Simulation summary

compound & symmetry & system & functional & remark & result \\
\hline
MoK2OBr5 & I4mm, tetragonal & - & DFT-HSE06 & - & formation energy per atom -1.4 eV atom⁻¹ \\
CoMn2Ni & P4/mmm & on the lattice of CoPt2Ni & DFT (LDA) & - & calculated band-gap energy 0.0 eV \\
VNi5 & Cmmm & - & DFT-PBEsol & - & mean atomic volume 11 A^3/atom \\
Cs2TeCl4Br2 & I4/mmm, tetragonal & - & DFT-PBEsol & - & mean atomic volume 33 A^3/atom \\
Ti3NbSi2Ge2 & Pm, monoclinic & - & DFT (LDA) & doubtful: it includes the strain energy of another functional's geometry & formation energy per atom -0.7 eV atom⁻¹ \\
PtTiGe & P-62m, hexagonal & - & DFT-r2SCAN & - & density ρ 11.15 g/cm^3; average nearest-neighbour interatomic distance 2.551 Å; lattice constant a 6.556 Å; unit-cell edge length c 3.787 Å; average Pt-site bond length (4 nearest neighbors) 2.505 Å \\
HgAg2GeSe3Te & Cm, monoclinic & at 4 GPa & DFT-HSE06 & - & mean atomic volume 26 A^3/atom \\
BeRbP & P6_3/mmc, hexagonal & on the lattice of KBeP & DFT-HSE06 & - & calculated band-gap energy 1.7 eV \\
TlPSSe2 & Immm, orthorhombic & - & r2SCAN+SOC & - & formation energy per atom -0.3 eV atom⁻¹ \\
Ti3V2WRh3Ga3 & Imm2 & - & MACE-MPA-0 (machine-learned potential) & - & formation energy per atom -0.4 eV atom⁻¹ \\
Pt5MgP & P4/mmm, tetragonal & - & DFT-HSE06 & - & density of states N(E) averaged over approximately E_F ± 0.2 eV 0.312 states/eV per atom \\
AlKSi & P6_3/mmc, hexagonal & - & DFT-PBEsol & - & θ_D from the mean sound velocity 392.8 K \\
Zn4Cd2S3Se3 & P3m1, trigonal & +0.5% biaxial strain in the (10-10) plane & DFT-PBEsol & without LO-TO splitting & highest optical phonon frequency at Γ 318 cm-1 \\
AsSe5F & P1 & - & rVV10 & - & formation energy per atom -0.4 eV atom⁻¹ \\
La6As2Se3S & C2 & on the lattice of La6P2Se3S & DFT-HSE06 & - & density of states N(E) averaged over approximately E_F ± 0.4 eV 0.373 states/eV per atom \\
Cu3AsSe2S2 & Cmm2, orthorhombic & - & DFT-r2SCAN & - & density ρ 5.120 g/cm^3; average nearest-neighbour interatomic distance 2.304 Å; lattice constant a 7.579 Å; lattice parameter b 7.693 Å; unit-cell edge length c 5.424 Å; mean S–neighbor distance (4 nearest neighbors) 2.282 Å \\